Calculated properties

HSE06 gives a Si atom (bonded to 4 O at 1.58 to 1.71 Å; 2.3 Å from the defect's centre; 0.9 Å into the amorphous SiO2 from the interface) at interstitial H (charge +1; 1.7 Å into the amorphous SiO2 from the interface) in a stack of non-crystalline HfO2 layer over a non-crystalline SiO2 underlayer (remark: one small model of the interface) an IAO-derived net atomic charge q(Si) in the ground state of 1.79 e.
r2SCAN+rVV10 gives one Cl2 molecule on free-standing graphene with a six-atom hole (one ring) whose 6 rim atoms are replaced by N (in its physisorption well) a center-of-mass distance from the midplane of the sheet of 2.37 angstrom, an in-plane distance from the molecule's centre of mass to the defect centre of 0.29 angstrom, an acute angle between the molecule's axis and the sheet's normal of 48 degrees, a Bader charge of the molecule of -0.04 e, a smallest separation between chlorine in the molecule and nitrogen in the sheet of 2.90 angstrom and a Cl-Cl bond length in the molecule of 2.002 Å.
HSE06 (partly with r2SCAN force constants) + T-matrix and Boltzmann transport gives substitutional arsenic on the gallium site (AsGa) in GaP (gallium phosphide) (1×10²⁰ cm⁻³ of defects in the +2 charge state, neglecting phonon-carrier scattering) (remark: the same calculation in r2SCAN missed its lab check on dopants that give free carriers; the defect's scattering is probably a little low) a κ_lat at 300 K with the defect modeled as a pure force-constant perturbation of 86.2 W/(m·K).
ωB97M-V//r2SCAN+rVV10 with a CCSD(T) cluster correction gives the reaction N-H* + Si2Cl6 → N-Si(SiCl3)Cl2* + HCl (first ligand exchange; SiCl3 = trichlorosilyl) on SiO2(101) (α-cristobalite, 4.9 NH2/nm²) (surface supercell of 1.63 nm²) (remark: r2SCAN+rVV10 missed its lab check on barriers; a higher saddle may lie on the way; the surface is metastable, as it has a lower form) a transition-state energy relative to the adsorbed state of 0.51 eV, a transition state energy with respect to the isolated reactants of -0.38 eV, a reverse reaction barrier relative to the adsorbed product state of 0.33 eV and an E_a,overall incl. desorption (largest energy increase from any state to a later one) of 0.51 eV.
r2SCAN gives an O atom (bonded to 1 In, 1 Ga and 1 Zn; 3.05 Å from the defect) at an O vacancy (charge +2; the missing O was bonded to 2 In, 1 Ga and 1 Zn; nearest metals Ga at 1.7 Å, Zn at 2.1 Å, In at 2.4 Å, In at 2.5 Å and In at 3.5 Å) in amorphous indium gallium zinc oxide with an atomic ratio of In:Ga:Zn = 2:3:1 (remark: such values missed their lab check; a learned potential made the glass; includes a lasting rearrangement of the glass) a ¹⁷O NMR quadrupolar coupling parameter C_Q of 4.98 MHz and an asymmetry parameter η of the electric field gradient tensor of 0.55.
PBE0-D3(BJ)//ωB97X-D3(BJ) predicts that gas-phase OH⁺ formation via e⁻ + Ca(OH)2 → Ca(OH) + OH⁺ + 2e⁻ (remark: not checked against measurements) has a thermodynamic energy threshold E_thr at 0 K of 17.38 eV.
PBEsol + defect scattering theory predicts that off-center Cl on the Al site in Al3Zr4 (space group P6/mmm) (remark: not checked against measurements; it's magnetic in only some functionals) has an isotropic average of the dilute-limit defect resistivity per at.% of 37.0 μΩ cm per at.%.
ωB97M-V//ωB97X-D3(BJ) predicts that the reactant complex of the gas-phase protolysis BBr3 + HCOOH → BBr2OCHO + HBr (singlet) (remark: not checked against measurements) has an enthalpy minus the summed enthalpies of the isolated reactants, all at 298 K of -50.1 kJ/mol.
HSE06 ΔSCF on r2SCAN geometries predicts that the hydrogen–hydrogen complex (H_i–H_i) in A-type lanthanum oxide (charge +2, on the O site with 4 La at 2.37 to 2.45 Å, atom: O with 1 H at 0.99 Å, 6 La at 2.64 to 3.05 Å and 1 O at 2.68 Å, 1.0 Å from the defect) (remark: such values missed their lab check) has an O 1s core-level shift relative to the same site in the perfect crystal of 2.64 eV and an O 1s core-level binding energy shift relative to the average over O sites in the perfect crystal of 2.38 eV.
RPBE//rev-vdW-DF2 gives Al(CH3)2* dissociation into Al(CH3)* and CH3* on Rh(211) (remark: this method puts whole depositions too far uphill) a ΔE of reaction with adsorbates at infinite separation of -0.81 eV.
r2SCAN predicts that the Σ9 (221)[1-10] symmetric tilt grain boundary in bcc Fe (remark: r2SCAN probably overstates its magnetism) has a radius of the largest interstitial hole, to the nearest nucleus of 1.86 angstrom.
r2SCAN ΔSCF on r2SCAN+rVV10 geometries predicts that a surface W atom (bonded to H and 10 W; level with the adsorbate-free surface's top heavy atom; one of 6 alike) beside reacted GeH4 (split into GeH (on W) and 3 × H (on W)) on uncovered (110) face of tungsten (0.88 nm⁻² coverage) (remark: its lab check passed, but had no case like this; other products may be lower) has a W 4f7/2 core-level binding energy (CLBE, Fermi-level reference, aligned to one measured peak) of 31.20 eV, a tungsten 4f7/2 core-electron binding energy shift (ΔCEBE) from the same level in the substrate of -0.19 eV, an initial-state contribution to the W 4f7/2 core-level shift relative to the substrate peak of -0.01 eV and a final-state relaxation term in BE(W 4f7/2) − BE(substrate W 4f7/2) of -0.18 eV.